{"formula": "Ba3OsN3", "sg": "P63/m", "xc": "DFT (r2SCAN)", "net magnetic moment [μB per atom]": 0.00}
{"formula": "La₄Bi₂Te", "sg": "I4/mmm, no. 139", "xc": "r2SCAN+rVV10", "remark": "the magnetic order is undecided", "net magnetic moment [μB per atom]": 0.04}
{"formula": "CoW3(PO4)6", "sg": "R3", "xc": "r2SCAN+U", "remark": "the magnetic order is undecided", "net magnetic moment [μB per atom]": 0.03}
{"formula": "scheelite-type NaReO₄", "xc": "r2SCAN+rVV10", "net magnetic moment [μB per atom]": 0.00}
{"formula": "Zr₃Ta₂Ga₃", "sg": "P6₃/mcm, no. 193", "xc": "DFT (r2SCAN)", "net magnetic moment [μB per atom]": 0.00}
{"formula": "TaSe", "sg": "R-3m, no. 166", "xc": "DFT (r2SCAN)", "net magnetic moment [μB per atom]": 0.00}
{"formula": "Cs₂CaF₄", "sg": "I4/mmm, no. 139", "xc": "DFT (r2SCAN)", "net magnetic moment [μB per atom]": 0.00}
{"formula": "Zr2AlSi2", "sg": "P4/mbm", "xc": "DFT (r2SCAN)", "net magnetic moment [μB per atom]": 0.00}
{"formula": "Ga₇AlP₈", "sg": "F-43m, no. 216", "xc": "r2SCAN+rVV10", "net magnetic moment [μB per atom]": 0.00}
{"formula": "Ba₃Bi₂O₆", "sg": "I4/mmm, no. 139", "xc": "DFT (r2SCAN)", "net magnetic moment [μB per atom]": 0.00}
{"formula": "Sc₂SeS₂", "sg": "C2/m, no. 12", "xc": "DFT (r2SCAN)", "net magnetic moment [μB per atom]": 0.00}
{"formula": "ScNi₂Ga", "sg": "Fm-3m, no. 225", "xc": "r2SCAN+rVV10", "net magnetic moment [μB per atom]": 0.00}